DFT results

| formula | symmetry | functional | remark | electron band mass [m0] |
|---|---|---|---|---|
| Ge6 Se8 Sn1 | R-3, #148 | SOGGA | - | 0.75 |
| ordered MgSi<sub>0.25</sub>Ge<sub>0.75</sub>P<sub>0.5</sub>As<sub>1.5</sub> | P1, #1 | r²SCAN | doubtful | 0.68 |
| O2 Zr1 | Pbcn, #60 | GGA-PBEsol | - | 1.53 |
| Ag2CdI4 | I-42m | GGA-PBEsol | - | 0.22 |
| β-NaFeO2-type MgSnN<sub>2</sub> | - | GGA-PBEsol | - | 0.15 |
| ordered Ca<sub>2</sub>NCl<sub>0.5</sub>I<sub>0.5</sub> | R-3m, #166 | DFT-LDA | - | 0.62 |
| Ga1 In5 P6 | C2, #5 | DFT-LDA | - | 0.05 |
| ordered HfS<sub>1.2</sub>Se<sub>0.8</sub> | C2/m, #12 | HSE06+D3(BJ) | - | 0.57 |